DFT results

At the transition-state theory on HSE06-D3(BJ)//r2SCAN+rVV10 level, the reaction GeH4(g) → GeH3* + H* (dissociative adsorption) at the two atoms of one dimer (bare As and bare As) on pristine GaAs(001) c(4×4)β (the dimer is the middle one of its block, 1.28 nm² cell) (remark: r2SCAN+rVV10 missed its lab check on barriers) shows a log10 of the reaction rate per free site in s⁻¹ from the gas at 1 Torr and 400 °C of -6.7, a log10 of the reaction rate per free site in s⁻¹ from the gas at 1 Torr and 550 °C of -4.8, a log10 of the reaction rate per free site in s⁻¹ from the gas at 1 Torr and 700 °C of -3.5, a lg(k/s⁻¹), adsorbed state → TS, at 400 °C of -0.2, a lg(k/s⁻¹), adsorbed state → TS, at 550 °C of 2.0 and a lg(k/s⁻¹), adsorbed state → TS, at 700 °C of 3.5. According to transition-state theory on HSE06-D3(BJ)//r2SCAN+rVV10 with a ωB97M-V cluster correction, the reaction N-WF3(NH2)2* + NH3 → N-WF2(NH2)3* + HF (co-reactant's ligand exchange; following N-H* + WF6 → N-WF5* + HF and then N-WF5* + NH3 → N-WF4(NH2)* + HF and then N-WF4(NH2)* + NH3 → N-WF3(NH2)2* + HF; the grafted W is bonded to one N of the surface; one surface proton has also moved) on β-Si₃N₄(0001) surface with 6.0 NH₂/nm² and 6.0 NH/nm² (1.50 nm² cell) (remark: r2SCAN+rVV10 missed its lab check on barriers; a higher saddle may lie on the way; the products lie above the transition state) has a log10 of the reaction rate per free site (s⁻¹) from the gas phase at 1 Torr and 100 °C of -4.1, a log10 of the reaction rate per free site (s⁻¹) from the gas phase at 1 Torr and 200 °C of -2.6, a log10 of the reaction rate per free site (s⁻¹) from the gas phase at 1 Torr and 300 °C of -1.6 and a log10 of the reaction rate per free site (s⁻¹) from the gas phase at 1 Torr and 400 °C of -0.9. At the transition-state theory on rev-vdW-DF2//r2SCAN+rVV10 level, the reaction O-Ti(C5H5)(NMe2)2* + H2O → O-Ti(C5H5)(NMe2)(OH)* + HNMe2 (co-reactant's ligand exchange; following O-H* + TiCp(NMe2)3 → O-Ti(C5H5)(NMe2)2* + HNMe2; the grafted Ti is bonded to one O of the surface) on α-cristobalite SiO₂(101) with a single-silanol density of 4.9 nm⁻² (1.63 nm² cell) (remark: r2SCAN+rVV10 missed its lab check on barriers; a higher saddle may lie on the way; a lower path may exist) shows a log10 of the reaction rate per free site (s⁻¹) from the gas phase at 1 Torr and 100 °C of -0.6, a log10 of the reaction rate per free site (s⁻¹) from the gas phase at 1 Torr and 200 °C of -0.1, a log10 of the reaction rate per free site (s⁻¹) from the gas phase at 1 Torr and 300 °C of 0.3, a log10 of the reaction rate per free site (s⁻¹) from the gas phase at 1 Torr and 400 °C of 0.5, a log10(kf/s⁻¹) at 100 °C starting from the adsorbed pre-reaction complex of 1.8 and a log10(kf/s⁻¹) at 200 °C starting from the adsorbed pre-reaction complex of 4.1. According to transition-state theory on HSE06-D3(BJ)//r2SCAN+rVV10, the reaction O-H* + Si2Cl6 → O-Si(SiCl3)Cl2* + HCl (first ligand exchange; SiCl3 = trichlorosilyl) on hydroxylated anatase TiO₂(001) with 4.7 terminal OH/nm² (1.28 nm² cell) (remark: r2SCAN+rVV10 missed its lab check on barriers; other bonds change too; the saddle may be that of another motion) has a log10 of the reaction rate per free site in s⁻¹ from the gas at 1 Torr and 100 °C of 2.5, a log10 of the reaction rate per free site in s⁻¹ from the gas at 1 Torr and 200 °C of 1.9, a log10 of the reaction rate per free site in s⁻¹ from the gas at 1 Torr and 300 °C of 1.5, a log10 of the reaction rate per free site in s⁻¹ from the gas at 1 Torr and 400 °C of 1.3, a base-10 logarithm of the rate constant (s⁻¹) at 100 °C, with an intermediate as the initial state of 5.4 and a base-10 logarithm of the rate constant (s⁻¹) at 200 °C, with an intermediate as the initial state of 7.0.